Simulation summary

BiIn11W12O48 in Cmmm / r2SCAN+U (remark: the magnetic order is undecided) / net magnetization: 0.17 μ_B/atom
copper indium telluride in I-42d / HSEsol / net magnetization: 0.00 μ_B/atom
ScMnAl4 in I4/mmm / r2SCAN (remark: the magnetic order is undecided) / net magnetization: 0.51 μ_B/atom
Ag2SnSeS2 in Cmc2_1 / HSE06+D3 / net magnetization: 0.00 μ_B/atom
KLuMgSe3 in Cmcm / HSEsol / net magnetization: 0.00 μ_B/atom
niobium / PBEsol / net magnetization: 0.00 μ_B/atom
WMo4 in C2/m / r2SCAN / net magnetization: 0.00 μ_B/atom
Ca2GdO3 in Immm / r2SCAN+rVV10 / net magnetization: 0.00 μ_B/atom
KYGeS4 in P2_1 / r2SCAN / net magnetization: 0.00 μ_B/atom
CaLaAuSi3 in P6/mmm / r2SCAN / net magnetization: 0.00 μ_B/atom
Ba2Ta15O32 in R-3 / r2SCAN / net magnetization: 0.00 μ_B/atom
CsCrF4 in P-62m / r2SCAN+U / net magnetization: 0.00 μ_B/atom
Nd2NCl2F in Ibam / r2SCAN (remark: 4f moments left out) / net magnetization: 0.00 μ_B/atom
TiGeO4 in I4_1md / r2SCAN+rVV10 / net magnetization: 0.00 μ_B/atom
Ba23Sr8CaO32 in P4/mmm / r2SCAN0 / net magnetization: 0.00 μ_B/atom
TaPtTe5 in Pmma / r2SCAN+D4 / net magnetization: 0.00 μ_B/atom